First-principles data

1. CuTiSnS4 [#74]: DFT (r2SCAN) number of electrons in occupied 3d states per Cu atom 9.7, DOS-weighted average of E − E_F over occupied Cu 3d states -2.24 eV, number of electrons in occupied 3d states per Ti atom 2.6, DOS-weighted average of E − E_F over occupied Ti 3d states -2.98 eV, number of electrons in occupied 5s states per Sn atom 1.4, DOS-weighted average of E − E_F over occupied Sn 5s states -7.75 eV
2. C7H5AgN2 [#14]: r²SCAN+rVV10 number of electrons in occupied 4d states per Ag atom 9.8, DOS-weighted average of E − E_VBM over occupied Ag 4d states -2.57 eV, number of electrons in occupied 2p states per C atom 2.8, DOS-weighted average of E − E_VBM over occupied C 2p states -5.21 eV, number of electrons in occupied 2p states per N atom 3.7, DOS-weighted average of E − E_VBM over occupied N 2p states -4.84 eV